methylated amorphous SiO2 (a model of SiOCH), with 2.8 Si-CH3 and 1.4 OH per nm², tris(dimethylamino)silane adsorbed, 1.45 nm² cell / transition-state theory on optB88-vdW//r2SCAN+rVV10 (remark: not checked against measurements; one patch of a glass that a learned potential made; the slab may have a lower form) / Arrhenius activation energy of molecular desorption (250 °C): 0.96 eV / log10 of the rate constant of molecular desorption in s⁻¹ (150 °C): 7.1 / log10 of the rate constant of molecular desorption in s⁻¹ (250 °C): 9.3 / log10 of the rate constant of molecular desorption in s⁻¹ (350 °C): 10.7 / log10 of the rate constant of molecular desorption in s⁻¹ (450 °C): 11.8
amorphous Si3N4 with 4.3 NH2 and 4.3 NH per nm², bis(acetylacetonato)dioxomolybdenum adsorbed on a full inhibitor layer of acetylacetone (enol) (bound by Hacac + NH2* → C5H7O2* + NH3; 3.4 per nm²), less one molecule per cell,, 1.16 nm² cell / transition-state theory on optB88-vdW//r2SCAN+rVV10 (remark: not checked against measurements; crowded by its periodic images; one patch of a glass that a learned potential made; the slab has a lower form; with estimated vibrations) / Arrhenius activation energy of molecular desorption (250 °C): 1.24 eV / log10 of the rate constant of molecular desorption in s⁻¹ (150 °C): 3.8 / log10 of the rate constant of molecular desorption in s⁻¹ (250 °C): 6.7 / log10 of the rate constant of molecular desorption in s⁻¹ (350 °C): 8.6
bare Ru(0001), MoCl5 adsorbed on a full inhibitor layer of acetic acid (bound by AcOH → C2H3O2* + ½ H2; 7.6 per nm²), 1.57 nm² cell / transition-state theory on r2SCAN+rVV10 (remark: not checked against measurements; each molecule is taken to wait as the bound ion; the adsorbed precursor is ionized, so this holds only at about one per cell; with estimated vibrations) / Arrhenius activation energy of molecular desorption (400 °C): 1.52 eV / log10 of the prefactor of molecular desorption in s⁻¹ (400 °C): 16.8 / log10 of the rate constant of molecular desorption in s⁻¹ (250 °C): 2.2 / log10 of the rate constant of molecular desorption in s⁻¹ (400 °C): 5.5 / log10 of the rate constant of molecular desorption in s⁻¹ (550 °C): 7.6
amorphous Al2O3 with 7.2 OH per nm², Mo(C6H6)2 adsorbed on a full inhibitor layer of aniline (bound by aniline + OH* → C6H6N* + H2O; 4.5 per nm²), less one molecule per cell,, 1.11 nm² cell / transition-state theory on r2SCAN+rVV10 (remark: not checked against measurements; a structure isn't fully relaxed; one patch of a glass that a learned potential made; the slab has a lower form; with estimated vibrations) / Arrhenius activation energy of molecular desorption (250 °C): 0.56 eV / log10 of the prefactor of molecular desorption in s⁻¹ (250 °C): 16.4 / log10 of the rate constant of molecular desorption in s⁻¹ (150 °C): 9.7 / log10 of the rate constant of molecular desorption in s⁻¹ (250 °C): 11.0 / log10 of the rate constant of molecular desorption in s⁻¹ (350 °C): 11.9